Simulation summary

When the reaction Hf(NMe2)4 → Hf(NMe2)3* + NMe2* (Hf(NMe2)4 = tetrakis(dimethylamido)hafnium) at a full inhibitor layer of aniline (bound by aniline → C6H6N* + ½ H2; 3.9 per nm²) on bare Cu(100) (1.01 nm² cell) is calculated with rev-vdW-DF2//r2SCAN+rVV10 (remark: not checked against measurements; the inhibitors move aside, over an unknown barrier), the reaction energy to the adsorbed products, relative to the separated reactants is 1.12 eV.

We ran rev-vdW-DF2//r2SCAN+rVV10 on the reaction MoCl5 → MoCl4* + Cl* at a full inhibitor layer of ethanol (bound by EtOH → C2H5O* + ½ H2; 5.4 per nm²) on clean Co(0001) (1.47 nm² surface unit cell) (remark: not checked against measurements; a product has no bond to the surface, and might desorb) and found that its reaction energy to the adsorbed products, relative to the separated reactants is -1.36 eV.

We ran ωB97M-V//r2SCAN+rVV10 on the reaction O-H* + Si(nPr)Cl3 → O-Si(nPr)Cl2* + HCl (Si(nPr)Cl3 = trichloro(propyl)silane) on a-HfO2 slab with 6.7 surface OH per nm² (1.19 nm² surface unit cell) (remark: r2SCAN+rVV10 missed its lab check on barriers; a higher saddle may lie on the way; one patch of a glass that a learned potential made; other bonds change too; the saddle may be that of another motion) and found that its saddle-point energy relative to the isolated reactants is -0.65 eV and its highest barrier measured from an on-path minimum is 0.81 eV.

We ran transition-state theory on rev-vdW-DF2//r2SCAN+rVV10 on bis(1-dimethylamino-2-propoxo)copper adsorbed on a full inhibitor layer of aniline (bound by aniline → C6H6N* + ½ H2; 4.5 per nm²) on bare TiN(100) (1.78 nm² cell) (remark: not checked against measurements; its electronic state is in doubt; with estimated vibrations) and found that its log10(k_des/s⁻¹) for molecular desorption at 150 °C is 12.9.